crystal	case	method	remark	zero-point correction to the activation barrier (from the adsorbed state) [eV]	zero-point correction to the transition-state energy (relative to the separated reactants) [eV]	zero-point correction to the reaction energy (from the separated reactants to the separated products) [eV]
Ge(111), with one F on each top Ge atom	etch step (*Ge)GeF3 + HCl(g) → *GeH + GeClF3(g) (HCl breaking the last Ge-Ge back bond; once the site has reacted with 2 F2), 1.25 nm² cell	r2SCAN+rVV10	an adsorbed atom starts beneath the surface; other bonds change too	-0.09	-0.03	0.01